Relaxed structures from a DFT study of Si substituting for Hf at the (100) twin boundary in monoclinic HfO2

They can include metastable forms and reference structures, such as a clean host or a free molecule. Learned potentials proposed many of the starting structures, and made any amorphous part.

A slab (95 Hf, 192 O and 1 Si atoms), relaxed in r2SCAN:
288
Lattice="10.3634 5.2949 0 0 10.5898 0 0 0 42.43" pbc="T T F"
O 0.973 1.762 6.521
O 1.639 4.406 6.507
O 6.868 4.424 6.478
O 0.99 7.078 6.523
O 6.176 7.081 6.478
O 1.693 9.721 6.532
O 6.865 9.735 6.519
O 6.077 12.389 6.543
Hf 2.225 2.832 7.547
Hf 0.386 5.492 7.535
Hf 5.578 5.498 7.49
Hf 7.444 8.127 7.539
Hf 5.569 10.751 7.547
Hf 7.43 13.422 7.507
Hf 2.267 8.138 7.56
Hf 0.414 10.768 7.572
O 3.964 4.181 8.249
O 3.855 6.83 8.273
O 9.032 6.839 8.295
O 3.985 9.491 8.327
O 9.143 9.49 8.296
O 9.025 12.122 8.281
O 9.171 14.773 8.285
O 3.839 12.108 8.403
O 6.464 4.011 8.924
O 6.53 6.646 8.942
O 1.361 1.353 9.003
O 1.272 4.002 8.973
O 1.35 6.653 8.98
O 1.324 9.318 9.012
O 6.477 9.289 8.979
O 6.529 11.933 8.972
Hf 4.923 2.786 9.637
Hf 2.857 5.378 9.744
Hf 8.057 5.387 9.719
Hf 8.062 10.681 9.72
Hf 4.952 8.02 9.752
Hf 10.11 8.037 9.768
Hf 2.904 10.688 9.846
Hf 10.154 13.329 9.754
O 4.338 6.261 10.748
O 3.481 3.612 10.75
O 9.5 6.287 10.776
O 3.479 8.924 10.788
O 8.631 8.969 10.781
O 9.496 11.591 10.776
O 8.683 14.249 10.755
O 4.481 11.609 10.976
O 6.16 13.323 11.317
O 0.844 2.731 11.494
O 1.75 5.388 11.476
O 6.931 5.36 11.46
O 0.851 8.042 11.51
O 6.047 8.005 11.487
O 1.788 10.709 11.528
O 6.879 10.748 11.551
Si 5.775 11.868 12.023
Hf 2.361 3.592 12.539
Hf 5.409 6.21 12.523
Hf 0.251 6.258 12.53
Hf 7.621 14.226 12.506
Hf 0.227 0.957 12.551
Hf 2.42 8.912 12.586
Hf 7.529 8.865 12.572
O 3.733 2.359 13.431
O 3.94 4.952 13.37
O 9.102 4.953 13.369
O 3.853 7.557 13.371
O 9.005 7.599 13.39
O 9.145 10.247 13.365
O 8.964 12.898 13.407
O 3.898 10.16 13.46
O 6.34 12.459 13.533
O 1.287 2.146 13.916
O 6.452 4.675 13.886
O 1.277 4.806 13.907
O 6.499 7.343 13.895
O 1.34 7.452 13.92
O 1.23 10.096 13.916
O 6.594 9.893 14.052
Hf 2.857 11.436 14.731
Hf 7.941 11.383 14.738
Hf 4.907 3.463 14.751
Hf 2.83 6.165 14.784
Hf 7.992 6.152 14.801
Hf 4.97 8.823 14.767
Hf 10.157 8.815 14.78
Hf 10.141 14.086 14.8
O 3.492 4.421 15.817
O 4.305 7.071 15.827
O 9.472 7.074 15.824
O 8.691 9.732 15.841
O 9.477 12.338 15.804
O 4.306 12.351 15.827
O 8.658 15.01 15.822
O 3.507 9.722 15.877
O 6.109 3.443 16.448
O 0.893 3.5 16.507
O 1.721 6.147 16.51
O 6.875 6.126 16.506
O 0.875 8.791 16.513
O 6.069 8.783 16.537
O 1.713 11.438 16.5
O 6.883 11.428 16.482
Hf 0.208 7.045 17.546
Hf 0.235 1.752 17.553
Hf 2.379 4.409 17.565
Hf 7.543 4.393 17.557
Hf 5.396 7.064 17.566
Hf 2.378 9.713 17.556
Hf 7.56 9.697 17.56
Hf 5.404 12.342 17.555
O 3.858 3.128 18.421
O 3.922 5.774 18.432
O 9.109 5.766 18.42
O 3.848 8.419 18.443
O 9.034 8.417 18.429
O 3.928 11.071 18.442
O 9.106 11.068 18.435
O 9.025 13.71 18.424
O 1.341 2.98 18.945
O 1.257 5.622 18.944
O 6.439 5.62 18.943
O 1.326 8.27 18.945
O 6.444 10.921 18.937
O 6.511 13.569 18.935
O 6.52 8.27 18.965
O 1.258 10.927 18.954
Hf 2.812 1.697 19.822
Hf 4.962 4.348 19.822
Hf 2.803 6.996 19.818
Hf 7.997 6.987 19.816
Hf 4.966 9.638 19.821
Hf 10.146 9.637 19.818
Hf 7.992 12.286 19.819
Hf 10.149 14.931 19.812
O 4.313 2.599 20.866
O 3.459 5.244 20.867
O 8.644 5.24 20.864
O 4.309 7.891 20.872
O 9.497 7.888 20.867
O 3.463 10.539 20.872
O 8.643 10.538 20.868
O 9.492 13.186 20.867
O 1.716 1.704 21.557
O 0.879 4.35 21.554
O 6.062 4.349 21.553
O 1.71 6.997 21.554
O 6.897 6.996 21.553
O 0.879 9.645 21.552
O 6.061 9.645 21.556
O 6.891 12.291 21.551
Hf 0.215 2.636 22.611
Hf 2.377 5.285 22.611
Hf 7.561 5.284 22.608
Hf 0.213 7.933 22.61
Hf 5.397 7.93 22.61
Hf 2.377 10.578 22.611
Hf 7.56 10.579 22.611
Hf 5.396 13.226 22.611
O 3.872 3.933 23.473
O 3.902 6.58 23.474
O 9.085 6.581 23.473
O 3.873 9.228 23.475
O 9.054 9.228 23.473
O 3.903 11.876 23.474
O 9.083 11.876 23.473
O 9.054 14.524 23.474
O 1.312 1.286 24.013
O 1.281 3.933 24.012
O 6.462 3.933 24.011
O 1.311 6.581 24.012
O 6.494 6.58 24.012
O 1.28 9.228 24.012
O 6.463 9.228 24.013
O 6.494 11.876 24.011
Hf 2.806 2.637 24.875
Hf 4.968 5.285 24.874
Hf 10.15 5.285 24.875
Hf 2.806 7.932 24.875
Hf 7.988 7.932 24.875
Hf 4.968 10.579 24.875
Hf 10.15 10.58 24.875
Hf 7.988 13.227 24.875
O 3.466 4.354 25.93
O 4.308 7.001 25.93
O 9.49 7.001 25.93
O 3.466 9.649 25.93
O 8.648 9.649 25.93
O 4.308 12.296 25.93
O 9.49 12.296 25.93
O 8.648 14.944 25.93
O 1.725 2.594 26.619
O 0.868 5.242 26.619
O 6.05 5.241 26.619
O 1.724 7.889 26.619
O 6.906 7.889 26.619
O 0.868 10.536 26.619
O 6.05 10.536 26.619
O 6.906 13.184 26.619
Hf 0.222 1.696 27.667
Hf 2.371 4.344 27.667
Hf 7.553 4.344 27.667
Hf 0.222 6.991 27.667
Hf 5.404 6.991 27.667
Hf 2.371 9.639 27.667
Hf 7.553 9.639 27.667
Hf 5.404 12.286 27.667
O 3.924 2.979 28.531
O 3.85 5.627 28.531
O 9.032 5.627 28.531
O 3.924 8.274 28.531
O 9.106 8.274 28.531
O 3.85 10.922 28.531
O 9.032 10.922 28.531
O 9.106 13.569 28.531
O 1.252 3.123 29.057
O 1.341 5.77 29.057
O 6.522 5.77 29.057
O 1.252 8.417 29.057
O 6.434 8.417 29.057
O 1.341 11.065 29.057
O 6.522 11.065 29.057
O 6.434 13.712 29.057
Hf 2.822 1.761 29.922
Hf 4.953 4.409 29.921
Hf 2.822 7.056 29.921
Hf 8.004 7.056 29.922
Hf 4.953 9.704 29.922
Hf 10.134 9.704 29.921
Hf 8.004 12.351 29.921
Hf 10.134 14.999 29.921
O 3.437 3.52 30.956
O 4.338 6.167 30.956
O 9.519 6.168 30.956
O 3.437 8.815 30.956
O 8.619 8.815 30.956
O 4.338 11.462 30.956
O 9.519 11.462 30.956
O 8.619 14.11 30.956
O 1.731 1.75 31.674
O 0.862 4.397 31.673
O 6.044 4.397 31.674
O 1.731 7.045 31.674
O 6.912 7.045 31.673
O 0.862 9.692 31.674
O 6.044 9.692 31.673
O 6.913 12.34 31.674
Hf 0.26 0.85 32.712
Hf 2.333 3.497 32.713
Hf 0.26 6.145 32.713
Hf 5.442 6.145 32.713
Hf 2.333 8.792 32.712
Hf 7.515 8.792 32.713
Hf 5.442 11.44 32.713
Hf 7.515 14.087 32.712
O 3.916 2.111 33.477
O 3.858 4.759 33.477
O 9.04 4.759 33.477
O 3.916 7.406 33.476
O 9.098 7.406 33.476
O 3.858 10.054 33.477
O 9.04 10.054 33.477
O 9.098 12.701 33.477
O 1.232 2.293 34.156
O 1.361 4.941 34.155
O 6.543 4.941 34.156
O 1.232 7.588 34.156
O 6.414 7.588 34.155
O 1.361 10.236 34.156
O 6.543 10.236 34.155
O 6.414 12.883 34.155
Hf 4.816 3.589 34.915
Hf 2.958 6.236 34.915
Hf 8.14 6.236 34.915
Hf 4.816 8.884 34.915
Hf 9.998 8.884 34.915
Hf 2.958 11.531 34.915
Hf 8.14 11.531 34.915
Hf 9.998 14.179 34.915
O 3.533 2.535 35.939
O 4.242 5.182 35.939
O 9.423 5.182 35.939
O 3.533 7.83 35.939
O 8.715 7.83 35.939
O 4.242 10.477 35.939
O 9.424 10.477 35.939
O 8.715 13.124 35.939

A slab (96 Hf and 192 O atoms), relaxed in r2SCAN:
288
Lattice="10.3634 5.2949 0 0 10.5898 0 0 0 42.43" pbc="T T F"
O 0.94 1.705 6.504
O 1.648 4.352 6.504
O 6.83 4.353 6.504
O 0.94 7 6.504
O 6.122 7 6.504
O 1.649 9.648 6.505
O 6.83 9.648 6.505
O 6.12 12.296 6.506
Hf 2.223 2.759 7.528
Hf 0.365 5.407 7.528
Hf 5.547 5.407 7.528
Hf 2.224 8.054 7.528
Hf 7.405 8.054 7.528
Hf 0.365 10.702 7.528
Hf 5.547 10.701 7.529
Hf 7.405 13.349 7.528
O 3.949 4.111 8.287
O 3.821 6.758 8.287
O 9.002 6.758 8.287
O 3.95 9.406 8.287
O 9.131 9.406 8.287
O 3.82 12.053 8.288
O 9.002 12.053 8.287
O 9.131 14.701 8.287
O 1.323 1.282 8.966
O 1.265 3.93 8.966
O 6.447 3.93 8.966
O 1.323 6.577 8.966
O 6.505 6.577 8.966
O 1.265 9.224 8.966
O 6.447 9.224 8.967
O 6.505 11.872 8.967
Hf 4.922 2.668 9.73
Hf 2.849 5.315 9.73
Hf 8.031 5.315 9.73
Hf 4.922 7.963 9.731
Hf 10.104 7.963 9.731
Hf 2.849 10.61 9.73
Hf 8.031 10.61 9.73
Hf 10.104 13.257 9.73
O 3.45 3.567 10.768
O 4.321 6.214 10.769
O 9.503 6.214 10.769
O 3.45 8.861 10.768
O 8.632 8.861 10.768
O 4.321 11.509 10.769
O 9.503 11.509 10.768
O 8.632 14.156 10.768
O 0.844 2.691 11.488
O 1.746 5.338 11.488
O 6.928 5.338 11.488
O 0.844 7.986 11.488
O 6.026 7.986 11.488
O 1.746 10.633 11.488
O 6.928 10.633 11.488
O 6.026 13.281 11.488
Hf 0.23 0.932 12.521
Hf 2.361 3.579 12.522
Hf 0.23 6.227 12.521
Hf 5.412 6.227 12.521
Hf 2.361 8.874 12.521
Hf 7.543 8.874 12.522
Hf 5.412 11.522 12.521
Hf 7.543 14.169 12.521
O 3.842 2.292 13.384
O 3.932 4.94 13.383
O 9.114 4.939 13.383
O 3.842 7.587 13.384
O 9.024 7.587 13.384
O 3.932 10.234 13.384
O 9.113 10.234 13.383
O 9.024 12.882 13.384
O 1.334 2.15 13.913
O 1.259 4.798 13.914
O 6.441 4.798 13.913
O 1.334 7.445 13.913
O 6.515 7.445 13.913
O 1.259 10.093 13.914
O 6.441 10.093 13.914
O 6.515 12.74 13.913
Hf 4.962 3.513 14.775
Hf 2.813 6.161 14.775
Hf 7.995 6.161 14.775
Hf 4.962 8.808 14.775
Hf 10.144 8.808 14.775
Hf 2.814 11.456 14.775
Hf 7.995 11.456 14.775
Hf 10.144 14.103 14.775
O 3.455 4.408 15.816
O 4.321 7.056 15.817
O 9.503 7.056 15.817
O 3.455 9.703 15.817
O 8.637 9.703 15.817
O 4.321 12.35 15.817
O 9.503 12.35 15.817
O 8.637 14.998 15.816
O 0.864 3.529 16.521
O 6.046 3.529 16.521
O 1.732 6.176 16.521
O 6.914 6.176 16.521
O 0.864 8.824 16.521
O 6.046 8.824 16.521
O 1.732 11.471 16.522
O 6.914 11.471 16.521
Hf 0.222 1.775 17.562
Hf 2.376 4.422 17.563
Hf 7.557 4.422 17.563
Hf 0.222 7.07 17.562
Hf 5.404 7.07 17.562
Hf 2.375 9.717 17.563
Hf 7.557 9.717 17.563
Hf 5.404 12.365 17.563
O 3.851 3.137 18.431
O 3.93 5.784 18.431
O 9.111 5.784 18.431
O 3.851 8.432 18.432
O 9.033 8.432 18.432
O 3.93 11.079 18.431
O 9.111 11.079 18.431
O 9.033 13.727 18.432
O 1.339 2.996 18.952
O 1.261 5.644 18.952
O 6.442 5.644 18.952
O 1.339 8.291 18.952
O 6.521 8.291 18.951
O 1.261 10.939 18.953
O 6.442 10.939 18.952
O 6.521 13.586 18.951
Hf 2.813 1.712 19.82
Hf 4.969 4.359 19.821
Hf 2.813 7.007 19.82
Hf 7.995 7.007 19.82
Hf 4.969 9.654 19.821
Hf 10.151 9.654 19.821
Hf 7.995 12.302 19.82
Hf 10.151 14.949 19.821
O 4.319 2.61 20.869
O 3.465 5.257 20.868
O 8.646 5.257 20.868
O 4.319 7.905 20.869
O 9.501 7.905 20.869
O 3.465 10.552 20.869
O 8.646 10.552 20.868
O 9.501 13.199 20.869
O 1.721 1.721 21.557
O 0.882 4.369 21.557
O 6.064 4.368 21.557
O 1.721 7.016 21.557
O 6.903 7.016 21.557
O 0.882 9.663 21.557
O 6.064 9.663 21.557
O 6.902 12.311 21.557
Hf 0.221 2.653 22.612
Hf 2.384 5.3 22.613
Hf 7.566 5.3 22.613
Hf 0.221 7.948 22.612
Hf 5.402 7.948 22.612
Hf 2.384 10.595 22.613
Hf 7.566 10.595 22.613
Hf 5.402 13.243 22.612
O 3.878 3.95 23.475
O 3.909 6.597 23.475
O 9.091 6.597 23.475
O 3.879 9.245 23.475
O 9.06 9.245 23.475
O 3.909 11.892 23.475
O 9.091 11.892 23.475
O 9.06 14.539 23.475
O 1.319 1.302 24.014
O 1.288 3.949 24.014
O 6.469 3.949 24.014
O 1.319 6.597 24.014
O 6.501 6.597 24.014
O 1.288 9.244 24.014
O 6.469 9.244 24.014
O 6.501 11.892 24.014
Hf 2.814 2.653 24.876
Hf 4.976 5.301 24.877
Hf 10.158 5.301 24.877
Hf 2.814 7.948 24.876
Hf 7.995 7.948 24.876
Hf 4.976 10.596 24.877
Hf 10.158 10.596 24.877
Hf 7.996 13.243 24.876
O 3.475 4.37 25.931
O 4.316 7.018 25.931
O 9.498 7.018 25.931
O 3.475 9.665 25.931
O 8.657 9.665 25.931
O 4.316 12.312 25.931
O 9.498 12.312 25.931
O 8.657 14.96 25.931
O 1.733 2.611 26.62
O 0.877 5.258 26.62
O 6.059 5.258 26.62
O 1.733 7.906 26.62
O 6.915 7.906 26.62
O 0.877 10.553 26.62
O 6.059 10.553 26.62
O 6.915 13.201 26.62
Hf 0.231 1.713 27.668
Hf 2.38 4.36 27.669
Hf 7.562 4.36 27.669
Hf 0.231 7.008 27.668
Hf 5.413 7.008 27.668
Hf 2.38 9.655 27.669
Hf 7.562 9.655 27.669
Hf 5.413 12.303 27.668
O 3.934 2.996 28.532
O 3.86 5.644 28.533
O 9.042 5.644 28.533
O 3.934 8.291 28.532
O 9.116 8.291 28.532
O 3.86 10.938 28.533
O 9.042 10.938 28.533
O 9.116 13.586 28.532
O 1.262 3.139 29.059
O 1.351 5.787 29.058
O 6.532 5.787 29.058
O 1.262 8.434 29.059
O 6.444 8.434 29.059
O 1.351 11.082 29.058
O 6.532 11.082 29.058
O 6.444 13.729 29.059
Hf 2.832 1.778 29.923
Hf 4.963 4.426 29.923
Hf 2.832 7.073 29.923
Hf 8.014 7.073 29.923
Hf 4.963 9.721 29.923
Hf 10.145 9.721 29.923
Hf 8.014 12.368 29.923
Hf 10.145 15.015 29.923
O 3.448 3.537 30.957
O 4.348 6.185 30.957
O 9.53 6.185 30.957
O 3.448 8.832 30.957
O 8.63 8.832 30.957
O 4.348 11.48 30.957
O 9.53 11.48 30.957
O 8.63 14.127 30.957
O 1.742 1.766 31.675
O 0.873 4.414 31.675
O 6.055 4.414 31.675
O 1.742 7.061 31.675
O 6.924 7.061 31.675
O 0.873 9.709 31.675
O 6.055 9.709 31.675
O 6.924 12.356 31.675
Hf 0.271 0.867 32.714
Hf 2.344 3.514 32.714
Hf 0.271 6.162 32.714
Hf 5.453 6.162 32.714
Hf 2.344 8.809 32.714
Hf 7.526 8.809 32.714
Hf 5.453 11.457 32.714
Hf 7.526 14.104 32.714
O 3.928 2.129 33.478
O 3.87 4.776 33.478
O 9.051 4.776 33.478
O 3.928 7.424 33.478
O 9.11 7.424 33.478
O 3.87 10.071 33.478
O 9.051 10.071 33.478
O 9.11 12.719 33.478
O 1.244 2.31 34.157
O 1.373 4.958 34.157
O 6.554 4.958 34.157
O 1.244 7.605 34.157
O 6.425 7.605 34.157
O 1.373 10.253 34.157
O 6.554 10.253 34.157
O 6.425 12.9 34.157
Hf 4.828 3.606 34.916
Hf 2.97 6.254 34.916
Hf 8.152 6.253 34.916
Hf 4.828 8.901 34.916
Hf 10.01 8.901 34.916
Hf 2.97 11.548 34.916
Hf 8.152 11.548 34.916
Hf 10.01 14.196 34.916
O 3.545 2.551 35.941
O 4.253 5.199 35.94
O 9.435 5.199 35.94
O 3.545 7.846 35.941
O 8.727 7.847 35.941
O 4.253 10.494 35.94
O 9.435 10.494 35.94
O 8.727 13.141 35.941
